Calculated properties

Mo5Si3 (space group I4/mcm), Mo-Si divacancy
functional: r2SCAN + transition-state theory with r2SCAN vibrations
remark: this method missed its lab check on diffusion in compounds; a lower path may exist
log10 of the defect diffusion coefficient along the c axis in cm²/s at 300 °C: -18.9

the Si vacancy on Si-terminated CsCl-type OsSi(111), ideal cut, lowest-energy termination
functional: PBEsol + transition-state theory with r2SCAN vibrations
remark: the same calculation in r2SCAN missed its lab check on pure metals' adatoms; this ideal face wouldn't be stable in equilibrium
log10 of the defect diffusivity in cm²/s at 300 °C: -6.0
log10 [δ_sD_s (cm³/s)], 100 °C, stoichiometric compound: -41.6
log10 [δ_sD_s (cm³/s)], 300 °C, stoichiometric compound: -30.3
log10 [δ_sD_s (cm³/s)], 400 °C, stoichiometric compound: -27.2

Ti5Si3 (space group P63/mcm), interstitial Ti
functional: PBEsol + transition-state theory with r2SCAN vibrations
remark: the same calculation in r2SCAN missed its lab check on diffusion in compounds; its lowest form is Ti on Si's site plus Si interstitial
log10 of the defect diffusion coefficient along the c axis in cm²/s at 300 °C: -7.2

the Si vacancy on Sc/Si-terminated CrB-type ScSi(010), ideal cut, lowest-energy termination
functional: RPBE + transition-state theory with r2SCAN vibrations
remark: the same calculation in r2SCAN missed its lab check on pure metals' adatoms; uses lower magnetic states in which it wasn't relaxed
base-10 logarithm of the defect diffusion coefficient (cm²/s) parallel to [001] at 300 °C: -21.8
log₁₀ δD (surface mass transport, cm³/s, 100 °C, along [001], stoichiometric): -63.4
log₁₀ δD (surface mass transport, cm³/s, 300 °C, along [001], stoichiometric): -43.8
log₁₀ δD (surface mass transport, cm³/s, 400 °C, along [001], stoichiometric): -38.3

Si adatom on Ta2Si(211) (CuAl2 prototype, Si-terminated), unreconstructed surface
functional: r2SCAN + transition-state theory with r2SCAN vibrations
remark: this method missed its lab check on pure metals' adatoms; another, rearranged cut of this plane is lower; this ideal face wouldn't be stable in equilibrium
log10 of the defect diffusion coefficient in cm²/s at 300 °C perpendicular to [-111]: -19.4

Au vacancy on Au-terminated fluorite AuAl2(100), unreconstructed surface, lowest-energy termination
functional: PBEsol + transition-state theory with r2SCAN vibrations
remark: the same calculation in r2SCAN missed its lab check on pure metals' adatoms; its lowest form is 2 × Au vacancy plus Au on Al's site plus Al adatom; a lower path may exist; this ideal face wouldn't be stable in equilibrium
log10 of the defect diffusivity in cm²/s at 300 °C: -12.0

Al3Ti (space group I4/mmm), Al vacancy, D022 structure
functional: RPBE + transition-state theory with r2SCAN vibrations
remark: the same calculation in r2SCAN missed its lab check on diffusion in compounds
log10 of the defect diffusion coefficient along the c axis in cm²/s at 300 °C: -11.3

the Rh vacancy on Si-terminated MnP-type RhSi(011), ideal cut, lowest-energy termination
functional: RPBE + transition-state theory with r2SCAN vibrations
remark: the same calculation in r2SCAN missed its lab check on pure metals' adatoms; a lower path may exist
base-10 logarithm of the defect diffusion coefficient (cm²/s) parallel to [100] at 300 °C: -15.5
log₁₀ δD (surface mass transport, cm³/s, 100 °C, along [100], stoichiometric): -48.9
log₁₀ δD (surface mass transport, cm³/s, 300 °C, along [100], stoichiometric): -34.4
log₁₀ δD (surface mass transport, cm³/s, 400 °C, along [100], stoichiometric): -30.4

adatom of rhodium on the CsCl-type RhAl(110) surface terminated by both Al and Rh atoms, unreconstructed surface
functional: PBEsol + transition-state theory with r2SCAN vibrations
remark: the same calculation in r2SCAN missed its lab check on pure metals' adatoms; uses lower magnetic states in which it wasn't relaxed
base-10 logarithm of the defect diffusion coefficient (cm²/s) parallel to [001] at 300 °C: -9.6
log₁₀ δD (surface mass transport, cm³/s, 100 °C, along [001], stoichiometric): -50.1
log₁₀ δD (surface mass transport, cm³/s, 300 °C, along [001], stoichiometric): -35.9
log₁₀ δD (surface mass transport, cm³/s, 400 °C, along [001], stoichiometric): -31.9

Al2Ca (space group Fd-3m), Al interstitial (Al_i)
functional: RPBE + transition-state theory with r2SCAN vibrations
remark: the same calculation in r2SCAN missed its lab check on diffusion in compounds
log10 of the defect diffusion coefficient in cm²/s at 300 °C: -3.7

Al3Ta (space group I4/mmm), Al on Ta's site paired with one Ta vacancy, D022 structure
functional: RPBE + transition-state theory with r2SCAN vibrations
remark: the same calculation in r2SCAN missed its lab check on diffusion in compounds
log10 D_defect (cm²/s) at 300 °C, in-plane (⊥ c): -37.4

Al vacancy on the Al-terminated (001) surface of Os2Al3-type Ru2Al3, unreconstructed surface, lowest-energy termination
functional: PBEsol + transition-state theory with r2SCAN vibrations
remark: the same calculation in r2SCAN missed its lab check on pure metals' adatoms; uses lower magnetic states in which it wasn't relaxed
log10 of the defect diffusivity in cm²/s at 300 °C: -14.5
log10 [δ_sD_s (cm³/s)], 100 °C, stoichiometric compound: -52.6
log10 [δ_sD_s (cm³/s)], 300 °C, stoichiometric compound: -37.4
log10 [δ_sD_s (cm³/s)], 400 °C, stoichiometric compound: -33.2